Simulation summary

DFT-HSE06 run on Sc3C2Sb (space group P63/mmc) (remark: doubtful: the average over energy may be far from the value at the Fermi level itself, and can even change the other way) finished: DOS within ~0.4 eV of EF = 0.433 states/eV per atom
DFT-PBEsol run on Al3Ti (space group I4/mmm), substitutional zinc on the titanium site (Zn_{Ti}) (site 2 of 2), 12.5% Zn-doped finished: DOS within ~0.4 eV of EF = 0.369 states/eV per atom
DFT-PBEsol run on Zr2TiPt2Ni (space group P21/m) finished: DOS within ~0.4 eV of EF = 0.780 states/eV per atom
r²SCAN+rVV10 run on L12 AuCu3 (space group Pm-3m), Zn substituting for Cu, 1 in 24 finished: DOS within ~0.4 eV of EF = 0.289 states/eV per atom
r²SCAN+rVV10 run on TaSn4Se10 (space group P-3m1), Cl substituting for Se (site 2 of 5), 1 in 30 finished: DOS within ~0.4 eV of EF = 0.262 states/eV per atom
DFT-PBEsol run on Hf2Cu3Ga (space group Fmmm) finished: DOS within ~0.4 eV of EF = 0.657 states/eV per atom
DFT-PBEsol run on YCaB2O6 (space group R-3) finished: DOS within ~0.4 eV of EF = 0.523 states/eV per atom
DFT-r2SCAN run on Ba2Sb2O7 (space group Cmcm) finished: DOS within ~0.4 eV of EF = 0.279 states/eV per atom
DFT-r2SCAN run on Pd9ZrCa2 (space group P4/mmm), neutral palladium vacancy defect (Vac_{Pd}) (site 2 of 4), 24-site supercell finished: DOS within ~0.4 eV of EF = 0.515 states/eV per atom
DFT-r2SCAN run on Ti9VSi6 (space group P312), neutral Ti vacancy (site 1 of 4), 32-atom cell finished: DOS within ~0.4 eV of EF = 0.624 states/eV per atom, spin polarization ratio near the Fermi energy = -1.19 %, total spin magnetic moment of the cell = 1.948 μB, max. atomic spin moment ms = 0.491 μB
rMS-RPBEl run on PdSrPO5 (space group C2/c) finished: DOS within ~0.4 eV of EF = 0.460 states/eV per atom
DFT-r2SCAN run on PtZrSi2 (space group P21/m), neutral silicon interstitial (Si_{i}), 32-site supercell finished: DOS within ~0.4 eV of EF = 0.297 states/eV per atom
MS0 run on Y3LaCa3Te8 (space group R-3m), neutral tellurium antisite on the calcium site (Te_{Ca}), 30-site supercell (remark: doubtful: the cell, or its vacuum, may be too small for this result) finished: DOS within ~0.4 eV of EF = 0.246 states/eV per atom
TM run on In2Mg6N (space group Fm-3m), neutral indium vacancy defect (Vac_{In}), 72-site supercell finished: DOS within ~0.4 eV of EF = 0.384 states/eV per atom
AM05 run on Fe4VTa3P4 (space group Pm) finished: DOS within ~0.4 eV of EF = 0.544 states/eV per atom
DFT-HSE06 run on RuPtNi2Si8 (space group P-1), neutral Ni vacancy, 36-atom cell finished: DOS within ~0.4 eV of EF = 0.207 states/eV per atom
DFT-PBEsol run on AgPd3Ca2Sb4 (space group C222), substitutional zinc on the palladium site (Zn_{Pd}) (5-fold site), 1 in every 9 substituted finished: DOS within ~0.4 eV of EF = 0.373 states/eV per atom
DFT-PBEsol run on ZnMg5 (space group P4/mmm), neutral oxygen interstitial (O_{i}), 54-site supercell finished: DOS within ~0.4 eV of EF = 0.394 states/eV per atom
DFT-r2SCAN run on MoGeSi (space group P4/nmm), neutral silicon vacancy defect (Vac_{Si}), 24-site supercell finished: DOS within ~0.4 eV of EF = 0.311 states/eV per atom
AM05 run on AgAu2 (space group I4/mmm) finished: DOS within ~0.4 eV of EF = 0.276 states/eV per atom
r²SCAN+rVV10 run on Ta3HfC2 (space group P63/mmc), neutral hydrogen interstitial (H_{i}), 48-site supercell finished: DOS within ~0.4 eV of EF = 0.509 states/eV per atom
DFT (LDA) run on Sc4O (space group Pm-3m), substitutional tungsten on the scandium site (W_{Sc}) (12-fold site), 1 in every 32 substituted finished: DOS within ~0.4 eV of EF = 1.328 states/eV per atom
DFT-PBEsol run on Ti2S3 (space group P-31c), neutral sulfur vacancy defect (Vac_{S}), 40-site supercell finished: DOS within ~0.4 eV of EF = 0.644 states/eV per atom
DFT-r2SCAN run on InTi4CuSe8 (space group I-4m2) finished: DOS within ~0.4 eV of EF = 0.485 states/eV per atom, spin polarization ratio near the Fermi energy = 85.08 %, max. atomic spin moment ms = 0.846 μB
DFT-r2SCAN run on Sc2Ru3In (space group Cmmm), neutral In-on-Sc antisite, 24-atom cell finished: DOS within ~0.4 eV of EF = 0.919 states/eV per atom
DFT-PBEsol run on ZnFe4Ta (space group F-43m), substitutional zirconium on the tantalum site (Zr_{Ta}), 1 in every 4 substituted finished: DOS within ~0.4 eV of EF = 0.774 states/eV per atom, spin polarization ratio near the Fermi energy = -7.09 %, total spin magnetic moment of the cell = 22.55 μB, max. atomic spin moment ms = 1.566 μB
r²SCAN+D3(BJ)-ATM run on CuAg7 (space group Cmmm), neutral copper vacancy defect (Vac_{Cu}), 32-site supercell finished: DOS within ~0.4 eV of EF = 0.247 states/eV per atom
DFT-HSE06 run on Rh5TiSc2B2 (space group P4/mbm), substitutional selenium on the boron site (Se_{B}), 1 in every 8 substituted finished: DOS within ~0.4 eV of EF = 0.215 states/eV per atom
DFT-r2SCAN run on AlMn (space group Pm-3m), substitutional iron on the manganese site (Fe_{Mn}), 1 in every 16 substituted finished: DOS within ~0.4 eV of EF = 0.549 states/eV per atom, spin polarization ratio near the Fermi energy = -39.16 %, total spin magnetic moment of the cell = 50.19 μB, max. atomic spin moment ms = 3.401 μB
GAM run on Cu3Pt2Co3 (space group Pmmm) finished: DOS within ~0.4 eV of EF = 1.094 states/eV per atom, spin polarization ratio near the Fermi energy = -78.23 %, max. atomic spin moment ms = 1.965 μB
vdW-DF-cx run on Sc2Se (space group I4/mmm) finished: DOS within ~0.4 eV of EF = 0.838 states/eV per atom
DFT (LDA) run on Ta2HfC2 (space group Immm), neutral carbon interstitial (C_{i}), 35-site supercell finished: DOS within ~0.4 eV of EF = 0.326 states/eV per atom